DFT results

According to TASK, a complex of one oxygen vacancy and 2 hydrogen atoms near the interface of HfO₂ on Ge(001) (d = 0.4 Å from interface 1 (upper Ge(001)/a-HfO₂ interface) into amorphous HfO₂) (remark: one site in one model; one charge is only metastable; the passivant doesn't stay bonded at the defect; an unsure charge correction; the same calculation in HSE06 missed its lab check) has a +3/+2 trap level above the germanium valence band edge of -0.77 eV.